Calculated properties

Crystal & Symmetry & Case & Method & Remark & Result \\
\hline
first transition state in the aqueous cleavage of the Si-C bond of Si(OH)3-CH2SiH3 (a cluster model of SiC or SiCO) by water (helped by ethylenediamine) & - & 3 further explicit waters, etchant at 1 mol/L, associative path; at this point: Si-O forms and H transfer & B3LYP-D4/C-PCM & - & distance between the central Si and the leaving C 1.879 angstrom; imaginary frequency magnitude 242 1/cm; silicon–oxygen separation along the forming bond 1.959 angstrom; forming bond–leaving group bond angle 88 degrees \\
reaction 2 MoO2Cl2(g) + SiH(CH3)3(g) → Mo(s) + MoOCl2(g) + SiCl2(g) + 3 CO(g) + 5 H2(g) & - & - & CCSD(T) with measured sublimation enthalpies & - & ΔH_rxn(298 K) 6.31 eV \\
Ti substituting for Si at the (131) twin boundary in C54 TiSi2 & - & substituting on the most open Si site, one antisite atom per 0.73 nm², with a the shortest axis and c the longest & r²SCAN & not checked against measurements & segregation energy relative to a substitutional site in bulk TiSi2 (negative = favorable segregation) -0.54 eV \\
dissociation of adsorbed CO2 into adsorbed CO and O on O-precovered Ru(0001) (11.8 O atoms per nm²) & - & surface cell area 1.02 nm² & harmonic transition-state theory on optB88-vdW//rev-vdW-DF2 & the same calculation in rev-vdW-DF2 missed its lab check on clean surfaces' barriers & log10(kf/s⁻¹) at 200 °C -3.9; log10(kf/s⁻¹) at 300 °C -1.3; log10(kf/s⁻¹) at 400 °C 0.5; log10 of the reverse rate coefficient in s⁻¹ per surface site at 300 °C, for unit coverages of the reacting species -0.1; base-10 logarithm of the reaction probability per incident gas molecule at 300 °C, if not blocked by the layer -13.0 \\
gaseous HfMeCl3 & - & - & PBE0-D3(BJ) & - & distance from the central Hf to the ligand C atom 2.162 angstrom; distance from the central Hf to the ligand Cl atom 2.313 angstrom; intrinsic atomic orbital charge on the central Hf 1.31 e; net Bader charge on the Hf center 2.38 e \\
low-density amorphous InGaZnO4 (5.24 g/cm³) & - & O atom (bonded to 1 In and 2 Zn; 2.63 Å from the defect) at interstitial H (charge -1; as a hydroxyl; nearest metals In at 2.4 Å, In at 2.5 Å, Zn at 2.6 Å, Zn at 2.8 Å and Ga at 3.1 Å) & LAK on r2SCAN geometries & such values missed their lab check; a learned potential made the glass; metals trap two of the electrons, and in HSE06 such forms are almost never as stable as charge +1; includes a lasting rearrangement of the glass & C_Q(¹⁷O) 4.94 MHz \\
β-Si3N4(0001) with NH2 and NH coverages of 6.0 and 6.0 nm⁻² & - & etch step (*N)2(*NH)SiCl + HF(g) → (*N)2SiClF···*NH2 (HF adding across the Si-N back bond (to *NH)), 1.50 nm² surface cell & r2SCAN+rVV10 & - & ZPE correction to the activation energy from the adsorbed state 0.03 eV; ZPE correction to the transition-state energy relative to the separated reactants 0.08 eV; zero-point contribution to the adsorption energy of the reactant 0.05 eV; ΔZPE_rxn (separated reactants → product) 0.14 eV \\
gaseous CH2FCHF & - & name: 1,2-difluoroethyl radical & CCSD(T)//ωB97X-D3(BJ) & not checked against measurements & vertical ionization potential 9.48 eV; vertical electron affinity (VEA) 0.28 eV; adiabatic electron affinity (anion is a weakly bound complex of fragments) 2.20 eV; vertical electron detachment energy of the weakly bound anionic fragment complex 4.25 eV \\
F⁻ formation from gaseous SiF(OSiH3) by electron-induced ion-pair dissociation, leaving Si(OSiH3)⁺ & - & - & r2SCAN-D4//ωB97X-D3(BJ) & not checked against measurements & Eth (thermochemical, 0 K) 9.59 eV \\
capacitor at V = 0 (film: wurtzite Al0.67Sc0.33N (0001), both electrodes: RhAl (001) with Rh termination) & - & film thickness: 8 cation planes, alloy order: zigzag minority-cation chains, electrodes: CsCl-type RhAl strained to the film, interfaces: abrupt, single domain & r2SCAN+rVV10 & not checked against measurements; the electrode is strained by up to 5.3% & out-of-plane electric field E_film (negative if opposed to the polarization P) -5.4 MV/cm \\
the aqueous cleavage of the Ge-Ge bond of Ge(GeH3)(OH)2-GeH3 (a cluster model of germanium) by F⁻ with NH4⁺ & - & 3 further explicit waters, etchant at 1 mol/L, its parts already together, an alternative to the lowest path found, direct path with no adduct & PBE0-D3(BJ)/SMD//B3LYP-D4 & this method missed its lab check; ωB97M-V's barriers for Ge and SiGe are far above those from measured etch rates & maximum Gibbs energy rise from the reactants or any minimum to a later transition state at 25 °C 115.9 kJ/mol \\
the gas-phase dissociation SiH(OEt) → SiH + OEt & - & - & B2GP-PLYP-D3(BJ)//ωB97X-D3(BJ) & not checked against measurements; a structure keeps a stray imaginary mode & bond strength (BDE, 0 K) 4.64 eV \\
Al2 Cu1 & I4/mcm & freestanding [001]-oriented nanowire, 0.83 nm in diameter,, 18 atoms per unit cell, composition Al12Cu6 & r²SCAN & - & N_broken/N_bulk for bonds no longer than 3.06 Å in the ideal cut 31 %; fraction of undercoordinated atoms in the ideal bulk-cut structure 78 % \\
Ga1 P1 & - & Mg_i, growth conditions chosen to minimise the dopant's formation energy, Mg chemical potential -0.67 eV referenced to the element & r2SCAN with HSE06 band edges & a lower state may be missing; the defect may not keep this charge in a larger cell; not checked against measurements & formation energy (charge -1, Fermi level at VBM) 6.31 eV; formation energy (charge -2, Fermi level at VBM) 9.22 eV \\
Si–N bond cleavage in SiH(NH2)2–NHSiH3 (cluster model of H-rich nitride or polysilazane) by HF in aqueous solution & - & associative attack at 1 molar etchant, with 3 more water molecules included explicitly & PBE0-D3(BJ)/SMD//B3LYP-D4 & this method missed its lab check; probably overstates the barrier, as another protonated group would leave first; ωB97M-V's Si-N barriers are far below those from measured etch rates & maximum Gibbs energy rise from the reactants or any minimum to a later transition state at 25 °C 61.6 kJ/mol; base-10 logarithm of the per-bond Eyring rate in s⁻¹ at 25 °C and an etchant concentration of 1 mol L⁻¹ 2.0 \\
gaseous MoCl4(PMe3) & - & name: tetrachloro(trimethylphosphine)molybdenum & ωB97X-D3(BJ) & - & largest angle subtended at Mo by Cl and P 180 degrees \\